DFT results

Cs3H2F (Cmmm) was studied in DFT-HSE06, where its ΔEf equals -1.02 eV/atom.